Computed values

Within vdW-DF-cx, 1T-niobium diselenide (space group P-3m1, No. 164) (+5.4% shear deformation between [11-20] and [0001]) is found to have a density of states within about 0.2 eV of the Fermi energy of 0.559 states/eV per atom, a mean Fermi velocity ⟨vF⟩ of 5.011 10⁵ m/s, an E(ε) − E(0) of 4.136 meV atom⁻¹ and a shearing stress of 1.145 GPa. Within r²SCAN+D4, Au2AlGaS4 (space group I-4, No. 82) (remark: doubtful) is found to have an average ε∞ of 7.617 and an orientationally averaged refractive index in the long-wavelength limit of 2.760. Within MACE-MPA-0+D3(BJ) (machine-learned potential), TiZr2Se3S3 (space group P1, No. 1) (lattice parameters set to HfZr2Se3S3 values) is found to have a lowest zone-center optical phonon frequency (negative if imaginary) of 55.15 1/cm. CdPbF6 (space group R-3, No. 148) (lattice parameters set to MgPbF6 values) was studied in DD-r²SCANH, where its calculated min. direct gap equals 6.867 eV. Cd2SeTe (space group I-42d, No. 122) was studied in vdW-DF-cx (remark: doubtful: it includes the strain energy of another functional's geometry), where its ΔEf equals -0.4 eV/atom. Within GGA-PBEsol, CaAuZn2Sn (space group I4mm, No. 107) (lattice parameters set to CaAuZn2Ge values) is found to have a lowest zone-center optical phonon frequency (negative if imaginary) of 32.78 1/cm. In3P2As (space group Imm2, No. 44) was studied in PET-MAD-S 1.6 (machine-learned potential), where its B0 equals 61 GPa. SrMg2Zr3N6 (space group C2/m, No. 12) was studied in r²SCAN (remark: doubtful), where its electron effective mass m* equals 0.36 m_e. Ti6As (space group P-31m, No. 162) was studied in DFT-LDA, where its lowest zone-center optical phonon frequency (negative if imaginary) equals -58.16 1/cm. Within PET-OMAD-S (machine-learned potential), Al5P3As2 (space group Imm2) (remark: without LO-TO splitting) is found to have a highest Γ-point phonon frequency of 434 1/cm. lithium aluminum disulfide (LiAlS2) (space group I-42d, No. 122) was studied in HISS, where its calculated band gap equals 5.0 eV. In2AlN3 (space group P3m1, No. 156) was studied in PBEsol+D3(BJ), where its volume per atom equals 13 Å³/atom. When MnCr2S4 (spinel, Fd-3m) is measured, the saturation moment per atom is 0.171 μB (canted Yafet-Kittel spin structure). manganese thiochromite (MnCr2S4) (space group P-1, No. 2) was studied in AM05, where its total magnetic moment per atom equals 0.0 μB per atom. Pd2AgSb (space group Fm-3m, No. 225) was studied in GGA-PBEsol, where its B0 equals 146 GPa. Within MACE-MPA-0 (machine-learned potential), BeMgCd2Te2Se2 (space group Cmm2) is found to have a B0 of 44 GPa. Hf2N2S (space group Immm) was studied in MACE-MPA-0 (machine-learned potential), where its volume per atom equals 17 Å³/atom. Within r²SCAN, KCsLiVTe4 (space group I-4, No. 82) (remark: without LO-TO splitting) is found to have a highest Γ-point phonon frequency of 311 1/cm. In the lab, Te (P3121) shows a band gap of 0.33 eV (0 K). Within HSE, tellurium (Te) (space group P3121, No. 152) is found to have a calculated min. direct gap of 1.034 eV. Within PET-OMat-S (machine-learned potential), BaMg3SnN4 (space group Cm, No. 8) (remark: without LO-TO splitting) is found to have a highest Γ-point phonon frequency of 646 1/cm. RuAl3 (space group Pm-3n, No. 223) was studied in DFT-LDA (remark: without LO-TO splitting), where its highest Γ-point phonon frequency equals 582 1/cm. Ta2NbAu6 (space group R-3m, No. 166) was studied in HSE, where its ΔEf equals -0.1 eV/atom. Within SOGGA, Ba2ZnAgN (space group P4/mmm) is found to have a lowest zone-center optical phonon frequency (negative if imaginary) of 31.02 1/cm. Within r²SCAN, TaTi3Mo4 (space group Pmmm, No. 47) is found to have a ΔEf of -0.1 eV/atom. Within GGA-PBEsol, Na2TlPSe4 (space group I-42m, No. 121) (at a pressure of 4 GPa) (remark: without LO-TO splitting) is found to have a highest Γ-point phonon frequency of 422 1/cm.